Computed values

We ran rVV10 on PtS5SeSn2 (Cm) and found that its formation enthalpy is -0.48 eV per atom. We ran HSE06+D3(BJ) on Se3V2 (C2/m) (remark: doubtful: it includes the strain energy of another functional's geometry) and found that its formation enthalpy is -0.78 eV per atom. We ran r²SCAN+D3(BJ)-ATM on Sr3Al2SnGe (Imm2) and found that its formation enthalpy is -0.61 eV per atom. We ran OFR2 on YRuSi (P4/nmm) (remark: doubtful: it includes the strain energy of another functional's geometry) and found that its formation enthalpy is -0.83 eV per atom. When CPb3 (Pmmn) is calculated with r²SCAN, the formation enthalpy is 0.79 eV per atom. We ran PET-OMat-S (machine-learned potential) on Y6AlTe2 (P-62m) and found that its formation enthalpy is -0.71 eV per atom. We ran HSE on LuScFe4C4 (F222) and found that its formation enthalpy is 0.26 eV per atom. We ran r²SCAN on Cd3HgTe6Zn2 (P3m1) and found that its formation enthalpy is -0.48 eV per atom.